Calculated properties

* Hf2Ga3Si (#70): SevenNet-0 (machine-learned potential) (remark: without LO-TO splitting) top optical phonon 216 cm⁻¹
* TaRuCoNi (#47): SOGGA (remark: without LO-TO splitting) top optical phonon 266 cm⁻¹
* YScN2 (#5): MACE-MPA-0+D3(BJ) (machine-learned potential) (remark: without LO-TO splitting) top optical phonon 627 cm⁻¹
* Li2KICl2 (#121): PET-MAD-S 1.6 (machine-learned potential) (remark: without LO-TO splitting) top optical phonon 385 cm⁻¹
* C13H12N2O2 (P-1), at 1 GPa: rVV10 (remark: without LO-TO splitting) top optical phonon 3139 cm⁻¹
* Ni3Au3Sn2 (Pm): PET-OMat-S (machine-learned potential) (remark: without LO-TO splitting) top optical phonon 209 cm⁻¹
* In2Se3S2 (#8): DFT-PBEsol (remark: without LO-TO splitting) top optical phonon 313 cm⁻¹
* CaLaSeS (#99): DFT-PBEsol (remark: without LO-TO splitting) top optical phonon 269 cm⁻¹
* Ca6HfS8 (#225): DFT-PBEsol (remark: without LO-TO splitting) top optical phonon 304 cm⁻¹
* TaSn4S6Se4 (P3m1): rVV10 (remark: without LO-TO splitting) top optical phonon 328 cm⁻¹
* In2Al3N3P2 (#160): SevenNet-0 (machine-learned potential) (remark: doubtful: it relaxed to a cell whose proportions differ from the given one's by over 8%; without LO-TO splitting) top optical phonon 665 cm⁻¹
* Au2HgSiSe4 (#31): PET-OMAD-S (machine-learned potential) (remark: without LO-TO splitting) top optical phonon 407 cm⁻¹